Simulation summary

Q: What does PBEsol on HSE06 geometries give for Cu_i-Ga_Al in α-Al2O3 in R-3c (charge +3, spin 1, about C1 symmetry, nucleus: O with 1 Cu at 1.92 Å and 4 Al at 1.92 to 2.12 Å, 1.92 Å from the atom with the most spin)?
A: The ¹⁷O isotropic hyperfine coupling constant is -14.9 MHz, the anisotropic part b of the ¹⁷O hyperfine interaction (A∥ = a_iso + 2b) is -14.6 MHz, the nuclear quadrupole coupling constant of ¹⁷O is -3.43 MHz and the ∫(ρ↑ − ρ↓) dV over the atom's Voronoi cell is 0.164 electrons.

Task: estimate the DD-PBE0 on HSE06 geometries result for O_i-W_Hf in m-HfO2 (charge -1, spin 1/2, about C1 symmetry, nucleus: O with 3 Hf at 2.17 to 2.27 Å and 1 W at 2.25 Å, 2.25 Å from the atom with the most spin).
Answer: ¹⁷O isotropic hyperfine coupling constant -1.68 MHz, anisotropic part b of the ¹⁷O hyperfine interaction (A∥ = a_iso + 2b) -2.87 MHz, nuclear quadrupole coupling constant of ¹⁷O -2.16 MHz and ∫(ρ↑ − ρ↓) dV over the atom's Voronoi cell 0.024 electrons

Q: What does PBEsol on HSE06 geometries give for N_O-La_Zr in monoclinic ZrO2 in P2_1/c (charge +3, spin 1/2, on the O site with 3 Zr at a mean 2.09 Å, about C1 symmetry, nucleus: O with 1 N at 1.34 Å, 2 Zr at 2.19 to 2.44 Å and 1 La at 2.40 Å, 1.34 Å from the atom with the most spin)?
A: The ¹⁷O isotropic hyperfine coupling constant is -6.44 MHz, the anisotropic part b of the ¹⁷O hyperfine interaction (A∥ = a_iso + 2b) is -27.8 MHz, the nuclear quadrupole coupling constant of ¹⁷O is -10.9 MHz and the ∫(ρ↑ − ρ↓) dV over the atom's Voronoi cell is 0.162 electrons.

Q: What does DD-PBE0 on HSE06 geometries give for Ti_Ga-Ca_Ga in beta-Ga2O3 (charge +1, spin 1/2, on the Ga site with 6 O at a mean 2.00 Å and the Ga site with 6 O at a mean 2.00 Å, about C1 symmetry, nucleus: O with 3 Ga at 1.86 to 1.95 Å, 2.76 Å from the atom with the most spin)?
A: The ¹⁷O isotropic hyperfine coupling constant is -8.27 MHz, the anisotropic part b of the ¹⁷O hyperfine interaction (A∥ = a_iso + 2b) is -7.13 MHz, the nuclear quadrupole coupling constant of ¹⁷O is 6.72 MHz and the ∫(ρ↑ − ρ↓) dV over the atom's Voronoi cell is 0.038 electrons.